Computed values

When an ultrathin sheet of ordered PtS0.5Se1.5 in Pm, monoclinic (2 monolayers) is calculated with r2SCAN+rVV10, the cleavage energy Ecl is 0.39 J/m^2.
When selenium at the oxygen position in α-cristobalite germanium dioxide in P4_12_12, tetragonal (1 out of 16) is calculated with r2SCAN+rVV10, the energy of substitution is 3.04 eV.
We ran r2SCAN on Nb2VGe6 in C222, orthorhombic and found that its formation energy per atom is -0.25 eV/atom.
We ran r2SCAN on a (100)-cut slab of WCo2Ni (approximately 9 Å in thickness, {110}-oriented in the parent tetragonal frame, iron in place of the outermost cobalt) and found that its net spin moment is 0.69 μB/atom.
When Ni3CoPt2 in Pm, monoclinic is calculated with r2SCAN, the density of states N(E) averaged over approximately EF ± 0.4 eV is 0.925 states/eV per atom, the spin polarization ratio near the Fermi energy is -63.90 %, the largest atomic spin magnetic moment is 2.087 Bohr magnetons and the mixing enthalpy with respect to P2/m NiPt and P2/m NiCo is -4.475 meV atom⁻¹.
When a neutral F interstitial in CdZrF6 in Fm-3m (32-atom cell) is calculated with r2SCAN, the maximum host-atom displacement Δr_max is 0.020 Å.
We ran r2SCAN+rVV10 on the (10-10) surface of Zr3FeAl3Si2 in P-62m (11.4 Å film) and found that its surface formation energy is 1.78 J/m^2.
We ran r2SCAN+rVV10 on titanium at the tungsten position in D019 WCo3 (1 out of 6) and found that its energy of substitution is -1.19 eV.